| Crystal | Space group | Method | Result |
|---|---|---|---|
| Bi2CaF12 | P-1, triclinic | r2SCAN+rVV10 | ∂E_g/∂p -67.2 meV/GPa; theoretical change in band gap per unit volumetric strain 1.28 eV; theoretical slope of the minimum direct gap vs. ln(V/V_0) 1.26 eV; incompressibility K 19.1 GPa |
| Hg2I4Rb2Sn | I4/mmm, tetragonal | r2SCAN+rVV10 | bulk resistivity times mean free path along the axis where the product is largest 458 ×10⁻¹⁶ Ω m² |
| TbFeGe2 | P21/m | DFT (r2SCAN) | elastic modulus c44 45.1 GPa; elastic modulus c55 46.0 GPa; elastic modulus c66 35.0 GPa; elastic modulus c15 -11.1 GPa; elastic modulus c25 7.9 GPa; elastic modulus c35 -18.7 GPa |
| Bi2SbSc4Se | P2/m, monoclinic | r2SCAN+rVV10 | N(E_F) 0.32 per eV per atom |
| Li2NiSn(PO4)2 | P21/m | r2SCAN+U | formation energy from the elements -2.2 eV atom⁻¹ |
| SrPd2GaAl | P4/nmm | DFT (r2SCAN) | reflectance at 450 nm 58 %; reflectance at 550 nm 70 %; reflectance at 633 nm 74 %; reflectance at 650 nm 74 % |
| Mg3CrN3 | P63/mmc | hybrid DFT (HSE06) | theoretical band gap 1.6 eV |
| AgBr6Li2Rh | R3, rhombohedral | DFT (r2SCAN) | distance between the nearest rhodium and bromine atoms 2.50 Å; distance between the nearest lithium and bromine atoms 2.69 Å; distance between the nearest silver and bromine atoms 2.77 Å |
| Ca3SiZn3 | C2/m, monoclinic | DFT (r2SCAN) | Ca 3d partial density of states at the Fermi level per eV per Ca atom 0.57; Zn 3d partial density of states at the Fermi level per eV per Zn atom 0.009; Si 3p partial density of states at the Fermi level per eV per Si atom 0.40 |
| As3AuSn2 | Cc, monoclinic | r2SCAN+rVV10 | bulk resistivity times mean free path along the axis where the product is largest 255 ×10⁻¹⁶ Ω m² |
| LaTe4Y3 | Cmmm, orthorhombic | r2SCAN+rVV10 | imaginary part of the interband dielectric function at 3 eV 1.5; imaginary part of the interband dielectric function at 5 eV 9.4 |
| C20H28S4 | P-1, triclinic | r2SCAN+rVV10 | m_e* 1.60 mₑ |